Relaxed structures from a DFT study of Be on Al's site at the threading screw (c-type) dislocation in AlN (P63mc)

They can include metastable forms and reference structures, such as a clean host or a free molecule. Learned potentials proposed many of the starting structures, and made any amorphous part.

The defect in the dipole's cell (Al335BeN336, charge -1), relaxed in r2SCAN:
672
Lattice="17.0646 -18.8737 2.4891 20.2065 18.8737 -2.4891 0 0 9.9566" pbc="T T T"
N 26.652 11.682 -1.413
N 17.386 11.673 -1.325
N 15.849 14.337 -1.31
N 20.469 11.691 -1.2
N 23.561 11.695 -1.231
N 18.924 14.403 -1.095
Al 14.233 9.903 -1.019
N 22.02 14.403 -1.043
Al 26.676 9.879 -0.87
Al 15.8 7.229 -0.819
Al 17.355 9.887 -0.761
Al 15.803 12.551 -0.822
N 20.456 17.106 -0.791
Al 25.111 7.197 -0.745
Al 23.563 9.891 -0.686
Al 25.127 12.578 -0.67
Al 17.343 4.507 -0.552
Al 18.899 7.192 -0.643
Al 22.006 7.191 -0.618
Al 20.457 9.888 -0.649
Al 18.907 12.586 -0.618
Al 22.015 12.585 -0.568
Al 20.448 4.498 -0.463
Al 23.561 4.495 -0.519
Al 17.346 15.277 -0.507
Al 20.46 15.277 -0.383
Al 18.896 1.81 -0.228
Al 22.004 1.806 -0.222
N 4.915 4.51 -0.105
N 31.123 1.798 0.018
Al 1.799 0.884 0.093
Al 4.9 0.886 0.094
Al 35.946 0.875 0.136
N 7.981 4.624 0.1
Al 14.115 -0.922 0.203
N 9.334 2.084 0.178
N 32.82 4.496 0.203
Al 26.541 -0.955 0.288
Al 7.943 0.933 0.255
Al 32.741 0.865 0.269
N 9.601 7.221 0.405
Al 15.768 -3.582 0.497
Al 25.078 -3.593 0.522
Al 6.456 3.602 0.484
N 11.165 9.916 0.548
N 11.072 -4.506 0.605
Al 29.614 -1.448 0.579
N 11.158 4.514 0.592
N 29.784 -4.487 0.668
Al 11.062 1.506 0.678
N 29.694 4.506 0.669
Al 12.669 -3.531 0.828
Al 7.983 6.361 0.81
N 12.71 7.216 0.764
Al 26.61 -6.332 0.893
Al 28.079 -3.735 0.948
Al 31.293 3.513 0.885
Al 9.449 3.782 0.887
N 28.187 7.195 0.881
N 14.263 9.913 0.883
N 12.87 1.969 1.042
N 26.637 9.879 1.029
N 7.987 -4.487 1.061
N 31.436 -1.922 1.065
N 26.584 4.529 1.117
N 14.278 4.561 1.101
N 15.815 7.216 1.081
N 17.369 9.896 1.137
N 15.832 12.594 1.072
Al 11.137 -6.29 1.182
N 9.569 -1.737 1.228
Al 11.119 6.317 1.171
N 25.07 7.204 1.15
N 23.543 9.901 1.213
N 25.101 12.596 1.232
Al 9.578 -8.997 1.321
Al 29.75 -6.264 1.275
N 28.084 1.863 1.279
N 17.34 4.476 1.348
Al 29.781 6.279 1.279
N 18.9 7.182 1.257
N 21.99 7.187 1.283
Al 12.677 9.016 1.321
N 20.456 9.892 1.251
N 18.924 12.6 1.281
N 22.01 12.602 1.331
N 4.912 -4.476 1.352
N 20.434 4.474 1.438
N 23.527 4.482 1.383
N 17.406 15.306 1.385
Al 9.572 -3.619 1.516
N 6.438 -1.774 1.533
Al 28.226 8.98 1.469
Al 14.233 11.713 1.476
N 20.478 15.302 1.515
Al 8.024 -6.303 1.556
N 34.376 -1.746 1.644
N 15.762 1.751 1.584
N 25.044 1.782 1.566
Al 12.701 3.689 1.563
Al 28.17 3.695 1.597
Al 26.647 6.321 1.642
Al 14.234 6.353 1.579
Al 15.788 9.016 1.625
Al 31.345 -3.616 1.654
N 3.358 -1.769 1.674
N 18.87 1.77 1.673
N 21.971 1.772 1.679
Al 25.104 8.991 1.722
Al 26.66 11.651 1.67
Al 15.815 14.383 1.738
Al 17.331 6.301 1.817
Al 18.897 8.988 1.804
Al 22.003 8.989 1.839
Al 17.354 11.686 1.753
Al 23.562 11.685 1.848
Al 6.477 -3.609 1.921
Al 15.767 3.611 1.919
Al 20.442 6.293 1.916
Al 23.548 6.297 1.863
Al 20.458 11.683 1.877
N 17.294 -0.93 1.994
N 20.408 -0.924 1.983
N 23.498 -0.93 2.017
N 1.8 0.925 1.993
N 4.905 0.932 1.999
N 35.947 0.929 2.029
Al 25.094 3.611 1.962
Al 18.914 14.376 1.986
Al 22.019 14.377 2.034
Al 3.367 -3.6 2.081
N 14.09 -0.975 2.123
N 26.52 -0.941 2.136
N 7.948 0.944 2.119
Al 29.386 0.896 2.058
Al 18.878 3.602 2.078
Al 21.988 3.6 2.091
Al 7.888 -0.883 2.229
N 29.392 -0.803 2.196
Al 10.675 -0.713 2.208
Al 14.131 0.949 2.192
Al 26.525 0.88 2.249
N 32.729 0.957 2.193
N 18.866 -14.379 2.334
N 18.867 -3.613 2.261
N 21.981 -3.615 2.279
Al 32.685 -0.981 2.312
Al 4.898 -0.909 2.341
Al 17.31 0.911 2.339
Al 20.468 17.068 2.282
N 15.737 -14.385 2.424
N 20.428 -6.298 2.441
N 15.751 -3.619 2.392
N 25.097 -3.623 2.427
Al 1.801 -0.91 2.38
Al 35.942 -0.913 2.373
Al 20.423 0.909 2.37
Al 23.52 0.909 2.358
N 10.973 1.004 2.438
N 6.475 3.626 2.39
N 17.312 -11.694 2.515
N 20.425 -11.68 2.487
N 18.872 -8.993 2.522
N 17.317 -6.303 2.494
N 23.546 -6.302 2.538
N 23.524 -11.639 2.608
N 15.765 -9.008 2.634
N 21.981 -8.977 2.555
N 14.197 -11.686 2.691
N 25.105 -8.983 2.738
N 14.21 -6.342 2.693
N 12.64 -3.683 2.733
Al 15.738 -1.769 2.731
Al 18.861 -1.783 2.667
Al 21.963 -1.784 2.683
Al 3.352 1.782 2.678
N 9.553 3.703 2.746
N 8.027 6.334 2.71
N 26.662 -6.3 2.792
N 28.216 -3.627 2.816
Al 25.046 -1.785 2.802
Al 34.38 1.749 2.784
Al 6.436 1.79 2.778
N 31.289 3.69 2.781
Al 17.312 -15.301 2.876
Al 20.42 -15.295 2.858
N 12.645 -8.997 2.887
Al 20.428 -4.479 2.915
Al 14.197 -15.315 3.04
Al 18.875 -12.601 3.034
N 11.077 -11.682 2.994
Al 17.327 -4.482 2.969
Al 23.536 -4.481 3
Al 9.493 1.858 3.049
Al 4.907 4.488 2.97
Al 15.769 -12.609 3.134
Al 21.972 -12.583 3.082
Al 17.333 -9.906 3.146
Al 20.428 -9.887 3.11
Al 18.882 -7.188 3.073
Al 21.979 -7.175 3.1
N 11.089 -6.305 3.083
Al 28.204 -1.755 3.107
N 11.16 6.287 3.071
Al 23.52 -9.86 3.226
N 9.539 -8.991 3.22
Al 15.791 -7.212 3.195
N 29.804 -6.226 3.178
Al 14.244 -4.542 3.179
Al 7.977 4.532 3.23
Al 32.888 4.523 3.25
N 29.737 6.298 3.181
N 12.713 8.983 3.221
Al 14.23 -9.902 3.326
Al 25.085 -7.178 3.28
Al 26.637 -4.48 3.283
Al 12.728 -1.96 3.321
Al 12.666 -12.602 3.376
N 9.432 -3.724 3.386
Al 31.393 1.951 3.353
N 28.195 8.99 3.369
N 14.276 11.683 3.374
Al 26.643 -9.856 3.477
Al 12.683 -7.209 3.48
N 7.965 -6.33 3.456
N 12.669 3.53 3.46
N 28.058 3.766 3.46
N 14.249 6.279 3.474
N 26.6 6.347 3.542
Al 9.568 7.207 3.475
N 15.812 8.981 3.523
Al 11.126 -9.904 3.624
Al 28.21 -7.146 3.584
N 31.422 -3.453 3.571
N 25.082 9.002 3.622
Al 11.13 9.908 3.624
N 17.388 11.669 3.648
N 26.644 11.67 3.571
N 15.886 14.354 3.622
Al 11.107 -4.518 3.67
N 29.614 1.436 3.745
Al 11.075 4.508 3.69
Al 29.756 4.497 3.749
N 17.347 6.271 3.716
N 18.913 8.972 3.703
N 22.002 8.984 3.74
N 23.559 11.701 3.748
Al 9.573 -7.213 3.841
Al 29.787 -4.4 3.776
N 6.44 -3.575 3.831
N 10.969 -1.369 3.804
N 15.782 3.566 3.81
N 20.444 6.273 3.816
N 23.531 6.283 3.766
N 20.472 11.687 3.778
N 25.062 3.587 3.871
Al 12.664 7.204 3.853
N 18.942 14.387 3.887
N 22.029 14.402 3.936
N 3.356 -3.572 3.981
N 18.88 3.574 3.976
N 21.975 3.575 3.99
Al 28.219 7.197 3.95
Al 14.231 9.897 3.961
N 7.913 -0.865 4.076
N 14.122 0.868 4.107
N 26.536 0.878 4.099
Al 26.667 9.875 4.112
Al 15.812 12.563 4.14
Al 7.976 -4.596 4.177
Al 9.294 -2.055 4.209
N 4.894 -0.874 4.24
N 32.869 -0.878 4.211
N 17.303 0.877 4.232
Al 27.938 2.051 4.218
Al 14.197 4.495 4.155
Al 26.597 4.601 4.244
Al 15.776 7.198 4.158
Al 25.086 7.224 4.238
Al 17.348 9.879 4.214
N 20.495 17.103 4.184
N 1.815 -0.877 4.278
N 36 -0.869 4.266
N 20.418 0.881 4.269
N 23.508 0.88 4.258
Al 12.458 1.772 4.266
Al 18.886 7.187 4.333
Al 20.452 9.885 4.33
Al 23.555 9.899 4.294
Al 25.126 12.582 4.309
Al 4.913 -4.503 4.43
Al 17.311 4.497 4.423
Al 21.993 7.195 4.362
Al 18.911 12.575 4.362
Al 22.015 12.586 4.411
Al 20.43 4.497 4.515
Al 23.534 4.504 4.461
Al 17.372 15.257 4.47
Be 31.712 -1.953 4.612
N 15.803 -1.825 4.626
N 18.887 -1.812 4.566
N 21.994 -1.812 4.583
N 3.389 1.811 4.578
Al 15.705 1.806 4.603
Al 20.474 15.274 4.593
Al 6.442 -1.807 4.67
N 25.121 -1.812 4.704
Al 34.431 -1.803 4.67
N 6.524 1.812 4.68
Al 18.858 1.808 4.743
Al 25.068 1.809 4.691
N 34.468 1.818 4.675
N 17.312 -15.265 4.776
N 20.428 -15.261 4.758
N 20.44 -4.5 4.816
Al 3.36 -1.807 4.758
Al 21.973 1.808 4.762
N 14.189 -15.266 4.934
N 18.878 -12.581 4.935
N 17.331 -4.51 4.868
N 23.563 -4.501 4.903
N 9.705 1.862 4.907
N 4.941 4.501 4.873
N 15.761 -12.583 5.034
N 21.989 -12.568 4.984
N 17.33 -9.902 5.046
N 20.438 -9.884 5.011
N 18.885 -7.198 4.973
N 21.997 -7.186 5.001
N 28.312 -1.811 4.992
N 23.547 -9.869 5.125
N 15.79 -7.232 5.094
N 14.269 -4.618 5.075
Al 17.345 -0.882 5.066
Al 20.439 -0.884 5.061
Al 23.549 -0.881 5.097
Al 1.829 0.885 5.071
Al 4.941 0.883 5.083
Al 36.009 0.881 5.108
N 8.06 4.521 5.121
N 32.908 4.603 5.15
Al 17.305 -17.098 5.181
N 14.213 -9.885 5.225
N 25.116 -7.193 5.177
N 26.69 -4.507 5.17
N 12.916 -2.078 5.154
Al 14.306 -0.926 5.23
Al 26.723 -0.92 5.215
Al 8.134 0.927 5.184
N 31.591 2.06 5.165
N 12.654 -12.544 5.268
Al 18.89 -3.58 5.34
Al 32.969 0.889 5.273
Al 18.871 -14.399 5.411
N 26.674 -9.877 5.375
N 12.653 -7.211 5.382
Al 21.994 -3.579 5.355
N 9.612 7.202 5.373
Al 15.764 -14.408 5.502
N 11.095 -9.892 5.524
N 28.246 -7.188 5.482
Al 20.437 -6.277 5.519
Al 15.794 -3.597 5.458
Al 25.105 -3.577 5.513
Al 6.481 3.584 5.478
N 11.16 9.89 5.524
Al 17.33 -11.705 5.593
Al 20.426 -11.688 5.564
Al 18.884 -8.989 5.598
Al 21.979 -8.973 5.636
Al 17.342 -6.29 5.568
Al 23.542 -6.274 5.618
N 11.094 -4.507 5.569
Al 29.86 1.439 5.598
N 11.179 4.508 5.583
N 29.747 4.5 5.649
Al 23.516 -11.663 5.694
Al 15.797 -9.01 5.713
N 9.544 -7.203 5.741
N 29.836 -4.491 5.657
Al 11.189 -1.497 5.654
N 12.706 7.198 5.75
Al 14.235 -11.685 5.765
Al 25.086 -8.975 5.814
Al 14.271 -6.353 5.786
Al 28.22 -3.516 5.841
Al 9.582 3.535 5.807
Al 8.021 6.302 5.781
Al 26.65 -6.276 5.859
Al 12.803 -3.774 5.862
Al 31.446 3.724 5.933
N 28.191 7.205 5.852
N 14.264 9.886 5.86
Al 12.682 -9.003 5.965
N 9.382 -1.962 6.021
N 28.04 1.946 6.039
N 14.266 4.491 6.038
N 26.65 9.9 6.012
N 15.859 12.531 6.04
Al 11.127 -11.689 6.079
Al 11.135 -6.307 6.148
N 7.975 -4.552 6.081
N 26.607 4.554 6.145
N 15.81 7.191 6.054
N 25.077 7.214 6.137
N 17.376 9.87 6.113
N 12.682 1.742 6.205
Al 11.116 6.294 6.16
Al 29.783 6.29 6.245
N 18.904 7.175 6.234
N 20.46 9.89 6.231
N 23.548 9.906 6.193
N 25.113 12.608 6.208
Al 9.579 -8.998 6.297
Al 29.747 -6.264 6.256
N 4.914 -4.47 6.33
N 31.504 -1.825 6.27
N 17.342 4.478 6.326
N 21.995 7.185 6.263
Al 12.676 8.998 6.299
N 18.929 12.59 6.263
N 22.016 12.603 6.311
N 20.442 4.473 6.416
N 23.538 4.476 6.361
Al 28.233 8.99 6.447
Al 14.239 11.682 6.443
N 17.393 15.287 6.378
Al 9.552 -3.681 6.542
N 15.812 1.778 6.508
Al 12.68 3.625 6.493
Al 14.229 6.307 6.533
N 20.482 15.301 6.492
Al 8.019 -6.343 6.559
Al 31.356 -3.659 6.56
N 34.511 -1.788 6.573
N 6.49 -1.745 6.566
N 18.89 1.772 6.644
N 25.112 1.751 6.59
Al 28.193 3.657 6.574
Al 26.659 6.34 6.637
Al 15.788 8.994 6.598
Al 26.684 11.684 6.648
N 3.384 -1.766 6.66
N 21.994 1.769 6.662
Al 25.113 9.004 6.704
Al 17.37 11.653 6.732
Al 15.849 14.279 6.744
Al 17.335 6.298 6.795
Al 23.556 6.294 6.842
Al 18.904 8.978 6.783
Al 22.01 8.989 6.817
Al 23.573 11.692 6.826
Al 6.485 -3.603 6.901
Al 15.775 3.614 6.896
Al 25.112 3.601 6.938
Al 20.448 6.29 6.894
Al 20.466 11.681 6.856
N 17.341 -0.929 6.972
N 20.439 -0.923 6.961
N 23.551 -0.93 6.991
Al 30.178 -0.87 7.021
N 1.834 0.926 6.972
N 4.953 0.934 6.978
N 36.006 0.926 7.014
Al 18.92 14.372 6.963
Al 22.027 14.38 7.013
N 17.344 -17.06 7.08
Al 3.375 -3.597 7.064
N 26.732 -0.972 7.134
N 14.301 -0.939 7.094
N 32.968 0.922 7.139
N 8.159 0.981 7.105
Al 18.886 3.603 7.053
Al 21.998 3.599 7.072
N 18.883 -3.613 7.241
Al 8.12 -0.943 7.174
Al 33.013 -0.914 7.246
Al 11.572 0.723 7.184
Al 14.361 0.889 7.204
Al 26.757 0.939 7.191
N 18.885 -14.377 7.312
N 21.994 -3.615 7.255
Al 4.941 -0.906 7.324
Al 17.35 0.913 7.313
Al 20.444 0.91 7.348
Al 23.561 0.908 7.335
N 30.001 0.857 7.292
Al 20.478 17.066 7.267
N 15.769 -14.372 7.402
N 20.435 -6.3 7.42
N 15.774 -3.622 7.364
N 25.111 -3.623 7.409
N 11.278 -0.995 7.415
Al 1.83 -0.908 7.361
Al 36.01 -0.916 7.362
N 6.498 3.622 7.374
N 17.325 -11.689 7.494
N 20.438 -11.684 7.466
N 18.88 -8.994 7.5
N 21.99 -8.987 7.535
N 17.327 -6.304 7.47
N 23.55 -6.302 7.518
N 23.548 -11.674 7.591
N 15.776 -8.996 7.614
Al 18.891 -1.782 7.648
N 14.223 -11.651 7.666
N 25.105 -8.999 7.712
N 14.226 -6.328 7.687
N 12.698 -3.697 7.722
N 28.221 -3.706 7.734
Al 21.993 -1.782 7.657
Al 25.109 -1.769 7.743
Al 3.382 1.783 7.653
Al 6.51 1.772 7.714
N 9.611 3.687 7.713
N 8.04 6.343 7.673
Al 20.439 -15.295 7.835
N 26.659 -6.339 7.751
Al 15.812 -1.786 7.752
Al 34.451 1.767 7.801
N 31.326 3.632 7.801
Al 17.333 -15.298 7.855
N 12.65 -8.985 7.866
Al 17.341 -4.487 7.944
Al 20.438 -4.48 7.893
Al 14.231 -15.299 8.001
Al 18.884 -12.6 8.013
N 11.093 -11.666 7.982
N 11.094 -6.279 8.049
Al 23.541 -4.478 7.982
Al 12.757 -1.851 8.024
Al 4.92 4.481 7.952
Al 15.782 -12.598 8.11
Al 21.984 -12.593 8.064
Al 17.339 -9.902 8.126
Al 20.434 -9.891 8.089
Al 18.888 -7.189 8.051
Al 21.984 -7.18 8.078
Al 31.352 1.753 8.066
N 11.164 6.308 8.062
N 29.739 6.269 8.146
Al 23.529 -9.883 8.202
N 9.544 -8.972 8.199
Al 15.802 -7.205 8.183
N 29.786 -6.298 8.158
Al 14.273 -4.525 8.206
Al 26.63 -4.532 8.219
Al 8.006 4.545 8.16
N 12.715 8.993 8.199
Al 14.241 -9.881 8.307
Al 25.081 -7.197 8.251
Al 28.115 -1.964 8.275
Al 9.521 1.965 8.301
Al 32.902 4.484 8.27
N 28.2 8.977 8.347
N 14.272 11.683 8.346
Al 12.707 -12.546 8.364
N 31.461 -3.762 8.432
N 9.584 -3.522 8.44
N 12.821 3.729 8.363
N 14.289 6.334 8.434
Al 26.639 -9.879 8.452
Al 12.686 -7.196 8.454
N 8.005 -6.271 8.454
N 28.188 3.536 8.483
N 26.642 6.29 8.53
Al 9.57 7.21 8.459
N 15.822 9 8.5
Al 11.129 -9.888 8.605
Al 28.193 -7.183 8.567
Al 11.146 4.523 8.649
N 25.097 8.988 8.6
Al 11.129 9.903 8.605
Al 11.178 -4.499 8.668
Al 29.769 -4.494 8.721
N 29.892 -1.437 8.69
Al 29.807 4.473 8.731
N 17.36 6.281 8.698
N 23.546 6.274 8.74
N 18.918 8.976 8.684
N 22.008 8.983 8.718
Al 9.59 -7.193 8.832
N 6.469 -3.56 8.792
N 11.281 1.375 8.783
N 15.814 3.579 8.806
N 25.088 3.568 8.832
N 20.454 6.274 8.794
Al 12.681 7.218 8.82
Al 28.235 7.183 8.939
N 3.371 -3.57 8.962
N 18.901 3.575 8.953
N 21.995 3.574 8.97
Al 8.056 -4.487 9.135
N 8.129 -0.862 9.089
N 32.97 -0.883 9.098
N 14.338 0.87 9.052
N 26.705 0.865 9.114
Al 31.566 -2.06 9.204
Al 9.794 -1.764 9.247
N 4.946 -0.873 9.217
N 17.36 0.878 9.213
N 20.444 0.88 9.247
N 23.549 0.874 9.229
Al 12.957 2.06 9.186
Al 26.664 4.508 9.19
Al 14.277 4.601 9.154
N 1.828 -0.879 9.26
N 36.002 -0.883 9.262
Al 4.94 -4.491 9.406
Al 28.244 1.854 9.373
N 18.856 -1.811 9.549
Al 6.545 -1.8 9.586
N 21.961 -1.815 9.555
N 25.03 -1.832 9.633
N 3.354 1.812 9.553
N 6.444 1.829 9.61
Al 15.811 1.812 9.644
Al 25.137 1.801 9.622
N 20.443 -15.26 9.736
Al 3.39 -1.804 9.729
N 15.723 -1.81 9.654
Al 34.436 -1.812 9.703
N 34.349 1.792 9.708
N 17.328 -15.262 9.756
N 17.304 -4.502 9.847
N 20.423 -4.5 9.794
N 14.214 -15.265 9.908
N 18.88 -12.578 9.914
N 23.536 -4.51 9.881
N 12.545 -1.859 9.882
N 15.765 -12.578 10.011
N 21.992 -12.574 9.964
N 17.322 -9.892 10.026
N 20.433 -9.885 9.989
N 18.873 -7.194 9.953
N 21.985 -7.19 9.978
Al 20.416 -0.884 10.039
N 23.539 -9.878 10.1
N 15.764 -7.204 10.08
N 26.609 -4.614 10.12
N 14.189 -4.52 10.097
N 27.904 -2.103 10.081
Al 17.306 -0.88 10.056
Al 23.504 -0.886 10.071
Al 17.339 -17.094 10.164
N 14.207 -9.885 10.207
N 25.09 -7.225 10.151
N 12.658 -12.571 10.264
Al 18.872 -3.579 10.318
Al 21.977 -3.58 10.334
Al 18.881 -14.396 10.389
N 26.67 -9.879 10.355
N 12.638 -7.203 10.352
Al 15.775 -14.4 10.477
Al 20.428 -11.689 10.543
N 11.093 -9.896 10.503
N 28.231 -7.197 10.472
Al 20.428 -6.277 10.497
Al 17.33 -11.698 10.571
Al 18.879 -8.987 10.578
Al 21.975 -8.976 10.612
Al 17.329 -6.283 10.551
Al 23.53 -6.283 10.593
Al 23.519 -11.668 10.665
Al 15.785 -8.995 10.693
N 9.547 -7.197 10.728
Al 14.234 -11.69 10.751
Al 25.075 -8.991 10.794
Al 14.229 -6.3 10.759
Al 12.678 -8.996 10.944
Al 11.125 -11.699 11.052
N 17.3 -17.067 12.064
